We ran r²SCAN on the (0001) facet of sodium bismuthide (Na3Bi) (space group P-3c1) (14.4 Å thin film) and found that its electron affinity is 2.44 eV.
We ran PBEsol on the (100) facet of Tl4InBr5 (space group I4/m) (10.3 Å thin film) and found that its electron affinity is 3.02 eV.
We ran r²SCAN+D4 on the (111) facet of cesium hexachlorocerate(IV) (Cs2CeCl6) (space group Fm-3m) (18.3 Å thin film) and found that its electron affinity is 5.28 eV.
When the (010) facet of SrBiO2Br (space group P21/m) (6.4 Å thin film) is calculated with HSE12 (remark: doubtful: the cell's symmetry or starting geometry may have kept it from a lower structure), the electron affinity is 1.49 eV.
When the (010) surface of HgZnS2 (space group Pna21) (7.9 Å film) is calculated with PBEsol, the electron affinity is 4.31 eV.
When the (001) facet of CaSnF6 (space group Fm-3m) (8.4 Å thin film) is calculated with WC, the electron affinity is 4.10 eV.
We ran PBEsol on the (100) facet of RbSrCl2Br (space group P4/mbm) (7.6 Å thin film) and found that its electron affinity is 2.08 eV.
When the (110) facet of Sr2SnS3 (space group C2/c) (10.8 Å thin film) is calculated with HSE06, the electron affinity is 1.67 eV.
When the (11-20) facet of lutetium(III) telluride (Lu2Te3) (space group R-3) (3.7 Å thin film) is calculated with HSE06, the electron affinity is 3.62 eV.
When the (100) facet of CsBi2F7 (space group Cmmm) (7.3 Å thin film) is calculated with r²SCAN+SOC, the electron affinity is 3.44 eV.
We ran EV93 on a sheet of HfSSe and found that its electron affinity is 4.56 eV.
When an atomically thin sheet of Mg2VI6 (space group C2/m) (2L) is calculated with r²SCAN+D3(BJ), the electron affinity is 3.13 eV.
When the (110) facet of CsVCl6 (space group F-43m) (14.2 Å thin film) is calculated with HISS, the electron affinity is 6.02 eV.
We ran HSE12+SOC on a (11-20) thin film of Ba6Pd2Zn (thickness: approx. 8 Å, indexing: ordered cell, substitution: Ca for outermost Ba) and found that its electron affinity is 2.43 eV.
When an atomically thin sheet of PtSSe is calculated with MS0 (remark: doubtful), the electron affinity is 4.17 eV.
When the (11-20) facet of RbAmO2F2 (space group R-3m) (8.5 Å thin film) is calculated with HSE12s (remark: doubtful), the electron affinity is 2.42 eV.
When the (100) facet of MgZnSe2 (space group Pna21) (10.6 Å thin film) is calculated with GAM, the electron affinity is 3.59 eV.
We ran HSE12s on the (010) facet of Mg2BN2Br (space group C2/c) (9.9 Å thin film) and found that its electron affinity is 2.54 eV.
We ran r²SCAN+rVV10 on an atomically thin sheet of Pt2SSe3 (remark: doubtful) and found that its electron affinity is 4.64 eV.
When the (11-20) facet of In4AlP4Sb (space group Cm) (4.2 Å thin film) is calculated with HLE17, the electron affinity is 4.35 eV.
We ran r²SCAN on the (100) surface of AlB5N6 (space group C2) (7.9 Å film) and found that its electron affinity is 4.37 eV.
When the (10-10) facet of hexagonal barium bromide (14.6 Å thin film) is calculated with vdW-DF-cx, the electron affinity is 2.25 eV.
We ran HSE06@PBE on the (0001) surface of SiGe (space group P-6m2) (12.9 Å film, hydrogen-capped) and found that its electron affinity is 3.38 eV.
We ran BEEF-vdW on the (001) facet of Ga4SiO8 (space group C2/m) (22.6 Å thin film) and found that its electron affinity is 5.59 eV.